First-principles data

Q: What does r2SCAN give for Li2CdSnS4 (space group Pmn21)?
A: The K0 is 39 GPa.

Task: estimate the r2SCAN result for Co₁₆Si₁₅P (space group R3, no. 146).
Answer: K0 245 GPa

Q: What does r2SCAN give for Ta2Au2C (space group P-3m1)?
A: The K0 is 195 GPa.

Q: What does r2SCAN+rVV10 give for SrAgTeF (space group P4/nmm, no. 129)?
A: The K0 is 55 GPa.